Computed values

Within HSE06, Cs2PtF4Cl2 in I4/mmm (-1% uniaxial strain along [001]) is found to have a calculated band gap Eg of 3.56 eV.
trigonal ZrSn3S3Se5 in P3m1, no. 156 was studied in r2SCAN+rVV10 (remark: without LO-TO splitting), where its highest Γ-point phonon frequency equals 326 cm-1.
trigonal Zr3WIn2C2 in P3m1, no. 156 was studied in PBEsol (remark: without LO-TO splitting), where its highest Γ-point phonon frequency equals 621 cm-1.
L12 CrPt3 in Pm-3m, no. 221 was studied in BEEF-vdW (remark: without LO-TO splitting), where its highest Γ-point phonon frequency equals 189 cm-1.
Within rSCAN, InGa3N4 in R3m (remark: doubtful: it includes the strain energy of another functional's geometry) is found to have a ΔHf of -0.48 eV per atom.
Within PET-MAD-S 1.6 (machine-learned potential), orthorhombic PdSb2 in Pnnm, no. 58 is found to have a GH of 31.13 GPa, a modulus of elasticity (Hill average) of 82.78 GPa, a νH of 0.330, a longitudinal sound velocity vl (polycrystalline) of 3.895 km/s, a polycrystalline shear wave velocity of 1.963 km/s and a Debye temperature derived from elastic moduli of 227.3 K.
hexagonal WN in P-62m, no. 189 was studied in SCAN, where its D(E) averaged from about 0.2 eV below to about 0.2 eV above EF equals 0.784 states/eV per atom.
rhombohedral HgCd4STe4 in R3m, no. 160 ((0001) in-plane biaxial strain of +1.6%, no out-of-plane cell relaxation) was studied in r2SCAN, where its average nearest-neighbor distance equals 2.777 angstrom, its shortest Hg–neighbor distance in the first coordination shell equals 2.846 angstrom and its longest Hg bond length in the first coordination shell equals 2.855 angstrom.
Within rev-vdW-DF2, VZrCrRu in P4mm is found to have a D(E) averaged from about 0.2 eV below to about 0.2 eV above EF of 0.776 states/eV per atom, an average vF of 3.491 10⁵ m/s, a spin polarisation of the electronic states near the Fermi level of -16.56 % and a largest on-site spin moment of 0.715 μ_B.
rhombohedral Pb3Sn2S2Se3 in R3m, no. 160 (-0.5% biaxial strain parallel to (11-20)) was studied in r2SCAN (remark: without LO-TO splitting), where its highest Γ-point phonon frequency equals 223 cm-1.
Within optPBE-vdW, monoclinic CdHg4SSeTe3 in Cm, no. 8 is found to have a V/N of 33.7 Å³ per atom.
tetragonal Ni3Sn in I4/mmm, no. 139 was studied in SCAN+rVV10, where its D(E) averaged from about 0.2 eV below to about 0.2 eV above EF equals 0.635 states/eV per atom and its average vF equals 4.002 10⁵ m/s.